First-principles data

1. Nb11Mo [Cmmm]: PET-OMat-S (machine-learned potential) lowest Γ-point phonon frequency excluding acoustic modes (imaginary reported as negative) 102.7 cm⁻¹
2. monoclinic CBr₂OS [No. 14], on the lattice of CCl2OS: rVV10 calculated Eg^dir 2.200 eV
3. CoAg [R-3m], +1.6% biaxial strain in the (0001) plane: LDA total magnetic moment per atom 0.82 Bohr magnetons per atom
4. MoB [I41/amd], at 6 GPa: r²SCAN DOS within ~0.2 eV of EF 0.304 states/eV per atom